Simulation summary

Hf3ZrO8 (Amm2), -1.6% uniaxial strain along [100]; optB88-vdW; harmonic mean of the directional hole effective masses 1.234 mₑ; ΔE vs. the undeformed cell 2.046 meV atom⁻¹; uniaxial normal stress (compression negative) -3.760 GPa
ZnPtO3 (Cmcm), at 2 GPa; RPBE (remark: doubtful); harmonic mean of the directional hole effective masses 1.467 mₑ
GaAl7N8 (Pmm2); DFT (PBEsol) (remark: doubtful); harmonic mean of the directional hole effective masses 1.139 mₑ
GeSiO4 (Cmmm), +1.6% uniaxial strain along [100], other dimensions held; PBE+D3; harmonic mean of the directional hole effective masses 1.385 mₑ; ΔE vs. the undeformed cell 3.544 meV atom⁻¹; uniaxial normal stress (compression negative) 7.819 GPa
CaTi4P6O24 (R-3), +2.25% uniaxial strain along [0001]; DFT (PBEsol) (remark: doubtful); harmonic mean of the directional hole effective masses 5.774 mₑ
SnGeS2 (Pmn2_1); rVV10; harmonic mean of the directional hole effective masses 0.378 mₑ; polycrystalline shear modulus in the Voigt-Reuss-Hill approximation 18.47 GPa; VRH-averaged elastic modulus E 46.30 GPa; Poisson's ratio (Voigt–Reuss–Hill average) 0.254
ZrTi3O8 (P-4m2), at 12 GPa; DFT (PBE) (remark: doubtful); harmonic mean of the directional hole effective masses 1.725 mₑ
cubic STO (Pm-3m), at 1.5 GPa; DFT (PBE) (remark: doubtful); harmonic mean of the directional hole effective masses 1.142 mₑ
YSb5O12 (R-3m); DFT (PBE); harmonic mean of the directional hole effective masses 1.408 mₑ
Al6InN7 (R-3m), at 6 GPa; BLYP; harmonic mean of the directional hole effective masses 0.823 mₑ
NiAs-type MgTe (P63/mmc); r2SCAN meta-GGA; harmonic mean of the directional hole effective masses 0.336 mₑ
Ta3SbO10 (Pm), +0.75% uniaxial strain along [010]; DFT (PBE) (remark: doubtful); harmonic mean of the directional hole effective masses 2.194 mₑ
Al3BAs4 (Cm); DFT (PBEsol); harmonic mean of the directional hole effective masses 0.211 mₑ
SiGeP2O (P2_1), +1% biaxial strain in the (010) plane; r2SCAN meta-GGA; harmonic mean of the directional hole effective masses 0.825 mₑ; ΔE vs. the undeformed cell 1.239 meV atom⁻¹; average in-plane stress (tensile positive) 1.182 GPa
BaPb2S3 (P-3m1); RPBE (remark: doubtful); harmonic mean of the directional hole effective masses 0.274 mₑ
YIn2N3 (C2/c); DFT-LDA (remark: doubtful); harmonic mean of the directional hole effective masses 0.617 mₑ